DFT results

In2Al5PAs6 in Cm; PET-OMAD-S (machine-learned potential); heat of formation -0.4 eV atom⁻¹
orthorhombic ordered Ta0.2Nb0.8N in Amm2; PET-OMAD-S (machine-learned potential); heat of formation -1.4 eV atom⁻¹
cubic ordered Si0.375Ge0.625 in P-43m; PW91; heat of formation 0.0 eV atom⁻¹
InGa2As2Sb in P3m1; DFT (PBEsol); heat of formation -0.2 eV atom⁻¹
Ge2C3 in R3m, sheet, 1 layer; rev-vdW-DF2; heat of formation 0.8 eV atom⁻¹
MgZrN2 in R-3m; DFT (PBE); heat of formation -1.4 eV atom⁻¹
monoclinic molybdenum ditelluride in P21/m, two-dimensional structure, 1L; PET-MAD-S 1.6 (machine-learned potential) (remark: doubtful: it includes the strain energy of another functional's geometry); heat of formation -0.3 eV atom⁻¹
hexagonal TaVN2 in P-6; PET-OMat-S (machine-learned potential); heat of formation -1.1 eV atom⁻¹
monoclinic ScGaInN3 in Pm; DFT (PBEsol); heat of formation -0.6 eV atom⁻¹
trigonal Sn3SSeTe in P3m1; MACE-MPA-0 (machine-learned potential); heat of formation -0.4 eV atom⁻¹
rhombohedral thallium arsenic selenide in R3m; LAK; heat of formation -0.4 eV atom⁻¹
cubic NaTlGeF6 in F-43m; DFT (PBEsol); heat of formation -2.5 eV atom⁻¹